1. AlN in Fm-3m, No. 225, (001)-oriented surface, 6.1 Å film: rSCAN (remark: doubtful: it includes the strain energy of another functional's geometry) surface energy 1.5 J/m²